First-principles data

Within DFT-r2SCAN, PbZnF6 (R-3, No. 148) is found to have a density of 5.81 g/cm³, an energy above competing phases of -32 meV/atom and a cohesive energy of 3.49 eV/atom.

Within DFT-r2SCAN, Cs2CaTe2 (Ibam, No. 72) is found to have a density of 3.68 g/cm³, an energy above competing phases of 33 meV/atom and a cohesive energy of 3.09 eV/atom.

Within DFT-r2SCAN, ZrPdZn (Pnma, No. 62) is found to have a density of 8.39 g/cm³, an energy above competing phases of 27 meV/atom, a cohesive energy of 4.31 eV/atom and a states at Fermi level of 0.61 per eV per atom.

Within r²SCAN+rVV10, Cs3KCl4 (P4/mmm, No. 123) is found to have a density of 3.43 g/cm³, an energy above competing phases of 56 meV/atom and a cohesive energy of 3.33 eV/atom.